Calculated properties

Zr (space group P6_3/mmc), interstitial Ag (Ag_i) diffusion / r2SCAN meta-GGA / μ(Ag) at the transition state: 0.0 μB / relaxation volume ΔV_rel at the transition state: 23.4 Å3 / closest Ag-Zr contact in the saddle-point configuration: 2.57 Å